DFT results

wurtzite-type AlN with beryllium substituted on 8.33% and germanium on 8.33% of the cation sites, stress-free, one quasi-random Al40Be4Ge4N48 cell, single domain by DFT-PBEsol (remark: not checked against measurements) => elastic constant C11 374 GPa, elastic constant C12 132 GPa, elastic constant C13 104 GPa, elastic constant C33 348 GPa, elastic constant C44 110 GPa
hydroxylated m-ZrO2(-111), OH_br density = 4.5 nm⁻² (br = bridging), reaction O-H* + Zr(NMe2)4 → O-Zr(NMe2)3* + HNMe2 (first ligand exchange), 1.33 nm² cell by r²SCAN+rVV10 (remark: this method missed its lab check on barriers; a higher saddle may lie on the way; a lower path may exist) => activation barrier relative to the adsorbed state 0.47 eV, transition-state energy relative to the separated reactants -2.60 eV, reverse reaction barrier relative to the adsorbed product state 0.75 eV, energetic span δE, max(Ej − Ei) with state j after state i, desorption included 0.73 eV
amorphous TiO2 with 4.1 OH/nm², MoCl5 adsorbed on a full inhibitor layer of butylphosphonic acid (bound by BuPO3H2 + OH* → PC4H10O3* + H2O; 3.4 per nm²), 1.46 nm² cell, gas at 10 Pa by transition-state theory on rev-vdW-DF2//r²SCAN+rVV10 (remark: not checked against measurements; one patch of a glass that a learned potential made; with estimated vibrations) => log10 of the fractional coverage of physisorbed or chemisorbed intact molecules in equilibrium with the gas at 400 °C, not counting reactions -8.4
zincblende BN, W(B), neutral, 1 unpaired electron by DFT-HSE06 (remark: from a small supercell, whose images affect the defect strongly; the force constants are rough) => force constant k of the W–N stretch (2 nearest N atoms) 32.6 eV/Å², radial force constant per pair for the 3rd to 4th shortest W–N distances 26.6 eV/Å²